{"formula": "cubic ZrRu2Si", "sg": "#225", "case": "external pressure of 6 GPa", "xc": "r2SCAN", "lowest optical phonon frequency at Γ (imaginary shown as negative) [cm⁻¹]": 232.2, "mean phonon thermal conductivity κph at a temperature of 300 K [W/mK]": 19.22, "direction-averaged lattice contribution to the thermal conductivity at 300 K with every element isotopically pure [W/mK]": 22.06}
{"formula": "hexagonal Ti3Co", "sg": "#194", "case": "same cell size and shape as Ti3Ga", "xc": "r2SCAN", "lowest optical phonon frequency at Γ (imaginary shown as negative) [cm⁻¹]": -154.6}
{"formula": "CsAg2Cl3", "sg": "Immm", "case": "on the lattice of RbAg2Cl3", "xc": "r2SCAN", "lowest optical phonon frequency at Γ (imaginary shown as negative) [cm⁻¹]": 32.67, "average ε∞": 3.474, "n_avg (long-wavelength limit, mean over directions)": 1.864}
{"formula": "tetragonal HfSnO4", "sg": "#119", "case": "+1.6% biaxial strain parallel to (110)", "xc": "PBEsol", "lowest optical phonon frequency at Γ (imaginary shown as negative) [cm⁻¹]": 122.4, "mean phonon thermal conductivity κph at a temperature of 300 K [W/mK]": 18.01, "κL perpendicular to c at 300 K [W/mK]": 21.89, "lattice thermal conductivity κL along c at 300 K [W/mK]": 10.26, "direction-averaged lattice contribution to the thermal conductivity at 300 K with every element isotopically pure [W/mK]": 18.22}
{"formula": "hexagonal Ni2Co3Pd", "sg": "#187", "case": "-1% biaxial strain parallel to (11-20)", "xc": "PET-OMat-S (machine-learned potential)", "lowest optical phonon frequency at Γ (imaginary shown as negative) [cm⁻¹]": 70.71}
{"formula": "tetragonal CaSn2Sb", "sg": "#123", "case": "-3% biaxial strain parallel to (001)", "xc": "HSE06", "lowest optical phonon frequency at Γ (imaginary shown as negative) [cm⁻¹]": 46.89}
{"formula": "trigonal HfZrTiS6", "sg": "#149", "xc": "optB88-vdW", "lowest optical phonon frequency at Γ (imaginary shown as negative) [cm⁻¹]": 55.47}
{"formula": "monoclinic Li2CaCd2Te4", "sg": "#12", "xc": "PBEsol", "lowest optical phonon frequency at Γ (imaginary shown as negative) [cm⁻¹]": 12.14}
{"formula": "orthorhombic SnPb3STeSe2", "sg": "#25", "xc": "r2SCAN", "lowest optical phonon frequency at Γ (imaginary shown as negative) [cm⁻¹]": -35.28}
{"formula": "CaNi2P2", "sg": "I4/mmm", "xc": "PBEsol", "lowest optical phonon frequency at Γ (imaginary shown as negative) [cm⁻¹]": 140.1}
{"formula": "orthorhombic Ti3TaNi2", "sg": "#42", "xc": "SevenNet-0 (machine-learned potential)", "lowest optical phonon frequency at Γ (imaginary shown as negative) [cm⁻¹]": 80.75}
{"formula": "cubic Ca3Mg", "sg": "#221", "xc": "HISS", "lowest optical phonon frequency at Γ (imaginary shown as negative) [cm⁻¹]": 122.2}
{"formula": "YAgSSe", "sg": "R-3m", "xc": "MACE-MPA-0 (machine-learned potential)", "lowest optical phonon frequency at Γ (imaginary shown as negative) [cm⁻¹]": 48.36}
{"formula": "rhombohedral AgCu2Sn4", "sg": "#166", "xc": "PBEsol", "lowest optical phonon frequency at Γ (imaginary shown as negative) [cm⁻¹]": 57.38}
{"formula": "hexagonal LaTlSSe", "sg": "#187", "case": "same cell size and shape as YTlSSe", "xc": "PBEsol", "lowest optical phonon frequency at Γ (imaginary shown as negative) [cm⁻¹]": 42.69, "average ε∞": 8.948, "n_avg (long-wavelength limit, mean over directions)": 2.991, "birefringence (ne − no)": 0.168}
{"formula": "BSi2As", "sg": "I-42d", "xc": "SOGGA", "lowest optical phonon frequency at Γ (imaginary shown as negative) [cm⁻¹]": 139.0}
{"formula": "tetragonal Rh2MnAl", "sg": "#123", "xc": "MACE-MPA-0 (machine-learned potential)", "lowest optical phonon frequency at Γ (imaginary shown as negative) [cm⁻¹]": 129.6}
{"formula": "tetragonal KHI2", "sg": "#140", "case": "+3% biaxial strain parallel to (001), zero out-of-plane strain", "xc": "HSE06", "lowest optical phonon frequency at Γ (imaginary shown as negative) [cm⁻¹]": 21.99}
{"formula": "rhombohedral Li2TiI6", "sg": "#148", "xc": "rVV10", "lowest optical phonon frequency at Γ (imaginary shown as negative) [cm⁻¹]": 49.54}
{"formula": "Ti3MoN2", "sg": "Imma", "xc": "r2SCAN", "lowest optical phonon frequency at Γ (imaginary shown as negative) [cm⁻¹]": -35.21}
{"formula": "VRh7", "sg": "Fm-3m", "xc": "GFN1-xTB (tight binding)", "lowest optical phonon frequency at Γ (imaginary shown as negative) [cm⁻¹]": 77.72}
{"formula": "trigonal KInSe2", "sg": "#164", "xc": "r2SCAN", "lowest optical phonon frequency at Γ (imaginary shown as negative) [cm⁻¹]": 87.35, "average ε∞": 5.965, "n_avg (long-wavelength limit, mean over directions)": 2.442}
{"formula": "monoclinic K2Ag2ZrSe4", "sg": "#12", "xc": "MACE-MPA-0+D3(BJ) (machine-learned potential)", "lowest optical phonon frequency at Γ (imaginary shown as negative) [cm⁻¹]": 45.25}
{"formula": "tetragonal CsInTe2", "sg": "#119", "xc": "PBEsol", "lowest optical phonon frequency at Γ (imaginary shown as negative) [cm⁻¹]": 46.39}